{"formula": "L12 Fe₃Pt", "sg": "Pm3̄m", "xc": "DFT-LDA", "density of states within about 0.2 eV of the Fermi energy [states/eV per atom]": 1.411, "average Fermi velocity [10⁵ m/s]": 2.846, "spin polarization near the Fermi level [%]": -10.10, "maximum local spin moment [μB]": 2.395, "expt.": "ordered moment 2.7 μB (Cu3Au type, for Fe, 4.2 K, atomically ordered)"}
{"formula": "BaCu", "sg": "P6₃/mmc", "case": "(112̄0) plane strained biaxially by +3.6%", "xc": "DFT-LDA", "density of states within about 0.2 eV of the Fermi energy [states/eV per atom]": 0.710}
{"formula": "MnSbTe3", "sg": "C2/m", "xc": "r²SCAN+rVV10", "remark": "doubtful", "density of states within about 0.2 eV of the Fermi energy [states/eV per atom]": 0.238}
{"formula": "Fe₃Co₃Ni₂", "sg": "Pmmm", "case": "at 2 GPa", "xc": "DFT (PBEsol)", "density of states within about 0.2 eV of the Fermi energy [states/eV per atom]": 0.981, "spin polarization near the Fermi level [%]": -42.82, "maximum local spin moment [μB]": 2.527}
{"formula": "V₂Co₃Cu₃", "sg": "C2/m", "case": "ε_[001] = -4.5%, uniaxial", "xc": "r2SCAN meta-GGA", "density of states within about 0.2 eV of the Fermi energy [states/eV per atom]": 0.587}
{"formula": "L12 ZrIr3", "sg": "Pm-3m", "xc": "DFT-LDA", "density of states within about 0.2 eV of the Fermi energy [states/eV per atom]": 0.719, "average Fermi velocity [10⁵ m/s]": 5.013}
{"formula": "HgZnTe₂", "sg": "R3̄m", "xc": "DFT (PBE)", "density of states within about 0.2 eV of the Fermi energy [states/eV per atom]": 0.591, "average Fermi velocity [10⁵ m/s]": 6.073}
{"formula": "Ti₃V₂CN₄", "sg": "R3̄m", "case": "ε_[112̄0] = -2.4%, uniaxial", "xc": "DFT-LDA", "density of states within about 0.2 eV of the Fermi energy [states/eV per atom]": 0.479, "strain-induced change in total energy [meV per atom]": 8.181, "axial stress under uniaxial loading (tensile positive) [GPa]": -12.29}
{"formula": "TiSiN", "sg": "I4₁md", "xc": "r2SCAN meta-GGA", "density of states within about 0.2 eV of the Fermi energy [states/eV per atom]": 0.271, "spin polarization near the Fermi level [%]": 28.92, "maximum local spin moment [μB]": 0.726}
{"formula": "SnReSe4", "sg": "P2/m", "case": "at 0.5 GPa", "xc": "DFT (PBEsol)", "density of states within about 0.2 eV of the Fermi energy [states/eV per atom]": 0.646, "maximum local spin moment [μB]": 0.000}
{"formula": "ZrTe2", "sg": "P-3m1", "xc": "PBE+D3(BJ)", "density of states within about 0.2 eV of the Fermi energy [states/eV per atom]": 0.338, "average Fermi velocity [10⁵ m/s]": 5.354, "modulus of rigidity (Hill average) [GPa]": 25.63, "modulus of elasticity (Hill average) [GPa]": 61.43, "C11 [GPa]": 74.82, "C12 [GPa]": 14.64}
{"formula": "ZrV2N3", "sg": "I4/mmm", "case": "on the lattice of ZrTi2N3", "xc": "DFT (PBE)", "density of states within about 0.2 eV of the Fermi energy [states/eV per atom]": 0.722}